Computed values

| Compound | Symmetry | Case | Method | Frequency at which the normalised accumulated lattice thermal conductivity for 100 nm crystallites reaches 50% [cm-1] | Frequency at which the normalised accumulated lattice thermal conductivity for 100 nm crystallites reaches 90% [cm-1] |
|---|---|---|---|---|---|
| barium nickel tantalate | P-3m1, No. 164 | 300 K | r2SCAN+U | 101 | 334 |